Relaxed structures from a DFT study of the Ga vacancy at the P core of the 30° Shockley partial in GaP (F-43m)

They can include metastable forms and reference structures, such as a clean host or a free molecule. Learned potentials proposed many of the starting structures, and made any amorphous part.

The defect in the dipole's cell (Ga287P288, net moment 1 μB), relaxed in r2SCAN:
575
Lattice="20.6184 -18.908 0.9328 19.5518 18.908 -0.8187 0 0 15.4207" pbc="T T T"
P 12.016 9.049 -0.348
Ga 27.617 9.83 -0.269
P 16.514 5.879 -0.175
Ga 25.432 6.671 -0.192
P 18.738 9.027 -0.153
P 25.408 9.032 -0.196
Ga 14.261 9.823 -0.224
P 14.291 12.189 -0.196
P 21.053 2.739 -0.065
Ga 16.561 3.517 -0.106
Ga 23.272 3.527 -0.09
P 23.214 5.887 -0.142
Ga 18.749 6.664 -0.141
Ga 20.968 9.814 -0.146
P 20.984 12.178 -0.109
Ga 16.534 12.968 -0.122
Ga 23.208 12.965 -0.134
P 23.252 15.33 -0.053
Ga 21.153 0.381 0.047
P 16.602 15.33 -0.036
Ga 18.844 16.13 -0.009
P 12.203 -0.51 0.099
P 18.933 -0.404 0.073
Ga 12.495 -2.863 0.249
Ga 25.823 -2.746 0.23
Ga 14.452 0.394 0.17
P 10.344 -3.744 0.421
P 30.428 -3.448 0.389
Ga 10.308 -6.066 0.457
Ga 30.41 -5.834 0.479
P 8.068 -6.732 0.578
Ga 5.919 -2.803 0.714
Ga 32.697 -2.703 0.829
P 6.07 -0.42 0.882
Ga 3.85 0.42 0.963
P 39.654 -0.409 1.071
Ga 37.446 0.394 1.125
P 32.871 -0.357 1.234
P 10.222 -0.254 1.186
P 4.07 2.777 1.16
Ga 6.328 3.562 1.199
P 6.388 5.917 1.316
Ga 33.162 3.6 1.444
P 10.882 2.589 1.506
P 33.198 5.949 1.479
Ga 8.65 6.659 1.484
P 30.95 2.884 1.611
P 13.123 5.847 1.65
Ga 28.753 6.728 1.613
P 28.741 9.076 1.635
Ga 10.895 9.86 1.555
Ga 13.118 3.455 1.722
P 26.553 5.901 1.725
Ga 15.37 6.647 1.736
P 15.375 9.019 1.715
Ga 24.315 9.834 1.742
P 17.699 2.74 1.839
P 24.395 2.746 1.84
Ga 19.927 3.525 1.849
Ga 26.606 3.538 1.778
P 19.877 5.887 1.792
Ga 22.104 6.675 1.785
P 22.089 9.041 1.777
Ga 17.614 9.807 1.771
P 17.639 12.174 1.807
P 24.335 12.206 1.775
Ga 19.872 12.963 1.827
P 28.884 -0.391 1.883
Ga 24.521 0.386 1.937
P 19.93 15.328 1.91
Ga 22.158 16.128 1.895
P 22.307 -0.404 1.972
Ga 17.807 0.383 1.992
P 18.014 -16.145 2.125
Ga 20.235 -15.344 2.094
P 20.227 -3.545 2.108
Ga 15.752 -2.768 2.132
Ga 22.449 -2.761 2.11
P 15.588 -0.41 2.069
P 20.296 -12.984 2.167
Ga 15.862 -12.187 2.224
Ga 22.526 -12.195 2.176
P 15.867 -9.832 2.245
P 22.549 -9.834 2.203
Ga 18.086 -9.045 2.204
Ga 24.784 -9.05 2.244
P 18.064 -6.688 2.188
P 24.777 -6.688 2.219
Ga 20.286 -5.903 2.172
P 13.553 -3.565 2.23
P 26.972 -3.535 2.198
Ga 29.204 -2.709 2.24
Ga 30.938 0.625 2.244
Ga 13.614 -5.916 2.262
Ga 27.014 -5.896 2.287
Ga 9.376 -2.743 2.292
P 29.281 -9.866 2.386
Ga 11.417 -9.075 2.372
P 11.406 -6.724 2.398
P 31.535 -6.667 2.442
Ga 7.01 -5.899 2.524
P 7.105 -3.505 2.575
Ga 33.789 -5.913 2.653
P 33.843 -3.55 2.738
Ga 36.11 -2.78 2.831
P 2.758 -0.407 2.873
Ga 0.548 0.404 2.92
Ga 6.846 0.536 2.864
P 36.343 -0.421 3.034
Ga 34.147 0.36 3.131
P 7.476 2.747 3.149
P 34.248 2.751 3.329
Ga 9.832 3.371 3.431
P 9.77 5.789 3.434
Ga 32.093 6.718 3.426
Ga 29.88 3.694 3.55
P 29.854 6.018 3.541
P 12.01 9.031 3.507
Ga 12.001 6.646 3.551
Ga 14.253 9.817 3.63
Ga 27.632 9.839 3.579
P 14.307 2.703 3.683
P 27.72 2.757 3.698
Ga 16.541 3.507 3.74
P 16.51 5.872 3.677
P 23.222 5.891 3.709
Ga 18.745 6.661 3.711
Ga 25.44 6.682 3.657
P 18.736 9.024 3.699
P 25.417 9.044 3.658
Ga 20.966 9.813 3.707
P 14.28 12.188 3.66
P 20.985 12.177 3.741
Ga 16.523 12.965 3.736
Ga 23.21 12.964 3.716
Ga 27.794 0.373 3.826
P 21.06 2.742 3.783
Ga 23.276 3.529 3.761
P 16.582 15.328 3.828
P 23.268 15.33 3.788
Ga 18.821 16.128 3.85
P 12.113 -0.45 3.885
P 18.977 -0.404 3.905
P 25.597 -0.405 3.902
Ga 21.186 0.384 3.888
P 21.336 -16.138 4.016
Ga 23.57 -15.335 4.028
Ga 19.101 -2.761 4.024
Ga 14.331 0.334 3.95
Ga 16.903 -15.352 4.069
P 16.961 -12.988 4.135
P 23.64 -12.977 4.106
Ga 19.181 -12.196 4.102
P 19.198 -9.835 4.128
Ga 21.424 -9.048 4.126
P 21.409 -6.688 4.108
Ga 16.95 -5.907 4.117
Ga 23.64 -5.906 4.131
P 16.891 -3.551 4.055
P 23.583 -3.548 4.059
Ga 25.813 -2.755 4.092
Ga 25.881 -12.194 4.167
P 25.915 -9.829 4.186
Ga 14.759 -9.056 4.183
P 14.738 -6.705 4.171
P 28.172 -6.666 4.24
P 30.441 -3.444 4.24
Ga 12.481 -2.713 4.184
P 12.545 -9.847 4.267
Ga 28.162 -9.045 4.286
Ga 10.271 -5.89 4.312
Ga 30.414 -5.832 4.332
P 10.264 -3.497 4.335
P 8.073 -6.709 4.436
Ga 5.949 -2.81 4.54
Ga 32.733 -2.734 4.671
Ga 31.005 0.622 4.727
P 6.084 -0.439 4.79
Ga 3.851 0.413 4.82
P 39.592 -0.409 4.939
Ga 37.386 0.395 5.006
P 4.072 2.77 5.019
P 33.059 -0.413 5.078
Ga 6.329 3.552 5.093
P 6.387 5.911 5.166
Ga 33.182 3.605 5.279
P 33.205 5.952 5.334
Ga 8.651 6.645 5.327
P 30.984 2.868 5.428
Ga 10.894 9.858 5.407
P 10.943 2.631 5.479
P 13.142 5.867 5.509
Ga 28.749 6.737 5.492
P 28.74 9.082 5.497
Ga 13.18 3.494 5.577
Ga 26.598 3.543 5.613
P 19.876 5.884 5.644
P 26.549 5.906 5.58
Ga 15.384 6.66 5.588
Ga 22.1 6.665 5.636
P 15.38 9.027 5.568
P 22.076 9.025 5.63
Ga 17.618 9.81 5.623
Ga 24.297 9.805 5.597
P 24.293 12.163 5.633
P 29.057 -0.341 5.729
P 17.709 2.74 5.682
P 24.389 2.747 5.695
Ga 19.932 3.524 5.698
P 17.642 12.174 5.657
Ga 19.873 12.963 5.677
Ga 22.157 16.128 5.738
P 15.649 -0.411 5.819
P 22.289 -0.406 5.84
Ga 17.848 0.384 5.808
Ga 24.492 0.387 5.815
P 19.93 15.327 5.754
Ga 11.232 0.287 5.934
P 17.998 -16.144 5.984
Ga 20.221 -15.341 5.953
P 20.29 -12.981 6.024
Ga 22.519 -12.187 6.034
P 18.065 -6.688 6.047
Ga 20.286 -5.903 6.03
P 20.225 -3.545 5.966
Ga 15.784 -2.762 5.981
Ga 22.446 -2.761 5.967
Ga 15.867 -12.185 6.077
P 15.869 -9.831 6.103
P 22.548 -9.827 6.058
Ga 18.088 -9.045 6.062
Ga 24.785 -9.042 6.101
P 24.783 -6.678 6.074
Ga 13.628 -5.939 6.107
Ga 27.023 -5.883 6.14
P 13.599 -3.595 6.054
P 26.992 -3.517 6.05
Ga 29.232 -2.677 6.088
P 29.282 -9.876 6.232
Ga 11.418 -9.079 6.193
P 11.413 -6.731 6.188
P 31.532 -6.668 6.297
Ga 6.955 -5.97 6.387
Ga 9.166 -2.875 6.365
Ga 33.784 -5.912 6.517
P 6.959 -3.622 6.467
P 33.83 -3.547 6.616
Ga 36.092 -2.768 6.699
P 2.729 -0.407 6.71
Ga 0.535 0.407 6.752
Ga 7.093 0.429 6.767
P 36.275 -0.404 6.932
P 7.46 2.754 7.024
P 9.17 -0.586 7.052
Ga 34.061 0.418 7.052
P 34.234 2.783 7.195
Ga 9.771 3.459 7.312
P 9.766 5.844 7.299
Ga 32.086 6.721 7.279
Ga 29.887 3.589 7.385
P 29.868 5.949 7.387
Ga 12.009 6.666 7.406
P 12.015 9.045 7.361
Ga 27.619 9.828 7.438
P 14.365 2.734 7.54
P 27.701 2.773 7.544
P 16.527 5.892 7.531
Ga 25.434 6.67 7.516
P 25.409 9.028 7.514
Ga 14.261 9.822 7.485
P 14.289 12.188 7.513
Ga 27.868 0.419 7.622
P 21.058 2.741 7.64
Ga 16.588 3.533 7.592
Ga 23.275 3.527 7.618
P 23.216 5.886 7.566
Ga 18.758 6.671 7.565
P 18.738 9.031 7.555
Ga 20.966 9.812 7.563
P 20.972 12.173 7.599
Ga 16.532 12.967 7.588
Ga 23.193 12.956 7.574
P 25.651 -0.391 7.733
P 16.597 15.329 7.674
P 23.219 15.318 7.651
Ga 18.838 16.13 7.703
P 12.472 -0.458 7.808
P 18.959 -0.402 7.768
Ga 14.624 0.385 7.756
Ga 21.17 0.382 7.753
P 21.331 -16.137 7.867
Ga 16.901 -15.348 7.932
Ga 23.565 -15.332 7.883
P 16.894 -3.55 7.916
P 23.59 -3.539 7.913
Ga 19.104 -2.758 7.885
Ga 25.822 -2.744 7.939
P 16.96 -12.986 7.993
P 23.638 -12.975 7.958
Ga 19.18 -12.194 7.961
Ga 25.883 -12.199 8.023
P 19.2 -9.833 7.986
P 25.914 -9.832 8.039
Ga 14.752 -9.062 8.042
Ga 21.426 -9.044 7.984
P 14.733 -6.71 8.032
P 21.412 -6.684 7.964
Ga 16.946 -5.908 7.975
Ga 23.643 -5.899 7.986
Ga 12.508 -2.817 7.977
P 12.527 -9.832 8.12
Ga 28.161 -9.05 8.135
P 28.169 -6.67 8.093
P 30.428 -3.448 8.099
Ga 10.32 -6.059 8.156
Ga 30.41 -5.835 8.188
P 10.354 -3.746 8.151
P 8.073 -6.738 8.287
Ga 5.87 -2.79 8.411
Ga 32.698 -2.703 8.54
P 5.906 -0.413 8.588
Ga 3.762 0.432 8.674
P 39.635 -0.409 8.797
Ga 37.433 0.394 8.843
P 32.874 -0.357 8.946
P 4.057 2.781 8.874
Ga 6.327 3.555 8.941
P 6.383 5.915 9.029
Ga 33.161 3.6 9.155
P 33.197 5.949 9.19
Ga 8.641 6.67 9.19
P 9.221 -0.602 9.32
P 10.986 2.703 9.302
P 30.949 2.884 9.322
Ga 28.752 6.726 9.324
P 28.741 9.073 9.345
Ga 10.896 9.864 9.263
Ga 13.216 3.531 9.424
P 13.161 5.894 9.36
P 26.552 5.9 9.436
Ga 15.399 6.678 9.444
P 15.387 9.04 9.426
P 17.717 2.745 9.546
Ga 26.604 3.536 9.489
P 19.879 5.888 9.502
Ga 22.103 6.669 9.495
P 22.079 9.029 9.486
Ga 17.623 9.819 9.481
Ga 24.3 9.81 9.45
P 17.642 12.182 9.518
P 24.3 12.168 9.482
Ga 19.873 12.968 9.538
P 28.883 -0.39 9.594
Ga 11.316 0.379 9.632
P 24.393 2.746 9.551
Ga 19.938 3.528 9.558
P 19.927 15.331 9.622
Ga 22.153 16.133 9.607
P 15.664 -0.405 9.736
P 22.298 -0.402 9.694
Ga 17.865 0.389 9.698
Ga 24.515 0.386 9.653
P 18.006 -16.145 9.838
Ga 20.226 -15.342 9.809
P 20.23 -3.542 9.823
Ga 15.785 -2.763 9.84
Ga 22.452 -2.758 9.823
P 20.292 -12.982 9.88
Ga 15.862 -12.19 9.936
Ga 22.521 -12.191 9.89
P 22.547 -9.83 9.914
Ga 18.087 -9.046 9.917
P 18.066 -6.687 9.903
P 24.776 -6.684 9.929
Ga 20.288 -5.901 9.886
P 13.587 -3.581 9.917
P 26.97 -3.533 9.907
Ga 29.204 -2.708 9.949
P 15.869 -9.836 9.958
Ga 24.782 -9.046 9.955
Ga 13.621 -5.936 9.966
Ga 27.014 -5.894 9.994
Ga 9.203 -2.892 10
Ga 30.94 0.625 9.954
P 29.28 -9.858 10.091
Ga 11.42 -9.085 10.078
P 11.412 -6.738 10.098
P 31.536 -6.664 10.151
Ga 6.962 -5.959 10.228
P 6.987 -3.606 10.281
Ga 33.791 -5.911 10.364
P 33.845 -3.549 10.45
Ga 7.234 0.392 10.376
Ga 36.112 -2.779 10.546
P 2.742 -0.406 10.604
Ga 0.542 0.405 10.648
P 36.344 -0.421 10.757
Ga 34.148 0.36 10.847
P 7.504 2.719 10.844
P 34.246 2.751 11.041
P 9.773 5.852 11.145
Ga 32.092 6.718 11.138
Ga 9.788 3.466 11.154
P 12.018 9.05 11.217
Ga 29.88 3.694 11.261
P 29.852 6.018 11.253
Ga 12.015 6.672 11.26
Ga 14.262 9.83 11.342
Ga 27.63 9.832 11.291
P 14.349 2.745 11.399
P 27.719 2.757 11.41
P 16.526 5.891 11.388
P 23.22 5.888 11.422
Ga 18.758 6.671 11.423
Ga 25.439 6.679 11.37
P 18.743 9.033 11.411
P 25.414 9.038 11.368
Ga 20.971 9.818 11.418
P 14.285 12.198 11.372
Ga 16.529 12.971 11.449
Ga 23.213 12.97 11.426
Ga 27.793 0.373 11.538
P 21.057 2.742 11.499
Ga 16.582 3.531 11.452
Ga 23.275 3.527 11.475
P 20.988 12.182 11.453
P 16.589 15.333 11.542
P 23.274 15.337 11.499
P 12.293 -0.433 11.623
P 18.956 -0.4 11.65
P 25.595 -0.405 11.616
Ga 14.503 0.394 11.625
Ga 21.174 0.384 11.617
Ga 18.83 16.13 11.567
P 21.332 -16.136 11.727
Ga 23.567 -15.334 11.739
Ga 19.107 -2.757 11.741
Ga 16.902 -15.352 11.783
P 16.961 -12.989 11.849
P 23.639 -12.975 11.818
Ga 19.181 -12.196 11.816
P 19.198 -9.835 11.842
Ga 21.425 -9.047 11.84
P 21.409 -6.687 11.821
Ga 16.95 -5.905 11.832
Ga 23.64 -5.905 11.844
P 16.897 -3.546 11.773
P 23.583 -3.547 11.773
Ga 12.456 -2.79 11.82
Ga 25.813 -2.755 11.803
Ga 25.88 -12.189 11.878
P 25.914 -9.824 11.895
Ga 14.759 -9.061 11.895
P 14.74 -6.709 11.883
P 28.172 -6.659 11.947
P 30.442 -3.442 11.949
P 12.543 -9.847 11.98
Ga 28.159 -9.035 11.991
Ga 10.274 -5.919 12.012
Ga 30.415 -5.83 12.041
P 10.244 -3.536 12.001
P 8.068 -6.72 12.14
Ga 5.95 -2.78 12.256
Ga 32.734 -2.734 12.383
P 6.215 -0.413 12.391
Ga 31.005 0.622 12.438
Ga 3.969 0.404 12.483
P 39.606 -0.409 12.67
Ga 37.396 0.395 12.729
P 4.093 2.767 12.713
P 33.057 -0.413 12.791
Ga 6.347 3.542 12.763
P 6.394 5.908 12.866
Ga 33.182 3.606 12.991
P 33.205 5.953 13.046
Ga 8.64 6.684 13.032
P 30.984 2.869 13.139
Ga 10.897 9.867 13.118
P 10.944 2.714 13.163
P 13.151 5.888 13.219
Ga 28.748 6.736 13.205
P 28.738 9.081 13.211
Ga 13.186 3.522 13.285
Ga 26.597 3.542 13.326
P 26.548 5.905 13.293
Ga 15.393 6.671 13.3
Ga 22.1 6.666 13.349
P 15.387 9.036 13.28
P 22.078 9.028 13.342
Ga 17.625 9.817 13.336
Ga 24.3 9.811 13.306
P 24.302 12.172 13.342
P 29.058 -0.341 13.439
P 17.7 2.739 13.406
P 24.388 2.746 13.408
Ga 19.929 3.521 13.416
P 19.874 5.882 13.359
P 17.651 12.18 13.371
Ga 19.883 12.97 13.39
Ga 22.183 16.135 13.45
Ga 11.207 0.386 13.508
Ga 24.49 0.386 13.53
P 19.95 15.334 13.471
P 15.551 -0.404 13.615
P 22.284 -0.407 13.56
Ga 17.794 0.382 13.56
P 18 -16.144 13.697
Ga 20.224 -15.343 13.665
P 20.292 -12.983 13.736
Ga 22.522 -12.188 13.746
Ga 20.285 -5.903 13.743
P 13.584 -3.586 13.732
P 20.223 -3.545 13.683
Ga 15.773 -2.761 13.688
Ga 22.445 -2.762 13.682
Ga 15.866 -12.184 13.79
P 15.868 -9.829 13.818
P 22.55 -9.828 13.77
Ga 18.087 -9.045 13.774
Ga 24.787 -9.041 13.812
P 18.063 -6.687 13.761
P 24.784 -6.678 13.785
Ga 13.619 -5.942 13.809
P 26.994 -3.517 13.761
Ga 29.233 -2.677 13.798
P 29.279 -9.849 13.941
Ga 11.416 -9.081 13.908
P 11.405 -6.732 13.903
Ga 27.024 -5.883 13.851
P 31.534 -6.661 14.008
Ga 9.203 -2.866 14.028
Ga 6.966 -5.956 14.091
Ga 33.786 -5.908 14.229
P 6.987 -3.601 14.167
P 33.832 -3.545 14.328
Ga 36.095 -2.768 14.411
P 2.824 -0.401 14.401
Ga 7.199 0.437 14.418
P 9.307 -0.543 14.544
Ga 0.599 0.402 14.464
P 36.274 -0.404 14.645
P 7.473 2.769 14.71
Ga 34.06 0.418 14.764
P 34.236 2.783 14.906
Ga 9.76 3.502 15.027
P 9.76 5.877 14.989
Ga 32.085 6.723 14.992
Ga 29.887 3.59 15.096
P 29.868 5.949 15.099
Ga 12.006 6.67 15.119
Ga 27.871 0.419 15.332
P 14.319 2.729 15.263
P 27.702 2.773 15.255
P 25.656 -0.393 15.442
P 21.348 -16.139 15.574
Ga 16.903 -15.348 15.643
Ga 23.582 -15.342 15.577
P 16.875 -3.546 15.628
P 23.592 -3.542 15.624
Ga 19.089 -2.76 15.596
P 16.961 -12.985 15.704
P 23.647 -12.982 15.666
Ga 19.182 -12.195 15.671
Ga 25.89 -12.203 15.723
P 19.201 -9.834 15.696
P 25.917 -9.835 15.749
Ga 21.427 -9.046 15.694
P 14.722 -6.697 15.744
P 21.414 -6.686 15.675
Ga 16.938 -5.905 15.684
Ga 23.645 -5.902 15.697
P 12.525 -9.828 15.835
Ga 14.747 -9.053 15.752
P 28.169 -6.668 15.807
Ga 28.161 -9.047 15.851
